compound	space group	system	theory	remark	mean electron effective mass [m_e]
ordered Ge$_{1.5}$Si$_{1.5}$N$_4$	R3, no. 146	-	LDA	-	0.41
MgSnZn$_2$O$_4$	P$\bar{4}$2m, no. 111	pressurized to 12 GPa	GLLB-SC	doubtful	0.61
BaPbZr2O6	Pmm2	-	GGA-PBE	-	0.69
Cs$_2$CuScCl$_6$	P$\bar{3}$m1, no. 164	-	LDA	-	1.48
CdMnTe$_2$	Cm, no. 8	+0.75% [100]/[010] shear strain	GGA-PBEsol	doubtful	1.21
BaSrTi2O6	Cm	+3% shear strain between [100] and [010]	r²SCAN	-	0.69
InPb$_2$NbO$_6$	P4/mmm, no. 123	-	r²SCAN	doubtful	0.46
ordered Sn$_{0.5}$Si$_{0.5}$O$_2$	I4$_1$md, no. 109	uniaxial strain ∥ [001]: +1%	PBE+D3(BJ)	-	0.26
TiSi$_2$O$_6$	C2, no. 5	-	GGA-PBEsol	doubtful	5.60
Ca$_2$OF$_2$	Cmmm, no. 65	pressurized to 4.5 GPa	PBE+D3	-	0.65
ZrGe2N4	R3m	+3% uniaxial strain along [0001], other dimensions held	WC	-	0.11
Mg3Hf2O7	Cmc21	+1.5% biaxial strain in the (001) plane	r²SCAN	-	0.44
zircon-type calcium chromate(VI)	-	biaxial ε$_∥$ = -1.5%, (001) plane	mBJ	-	2.20
Ga6AlAs6Sb	Cm	-0.8% biaxial strain in the (001) plane	GGA-PBEsol	-	0.03
ordered Mg$_{0.125}$Zn$_{0.875}$O	Cm, no. 8	uniaxial strain ∥ [100]: +3%	PBE+D3(BJ)	-	0.18
InGaAl4N6	#156	at 2.5 GPa	GGA-PBEsol	-	0.30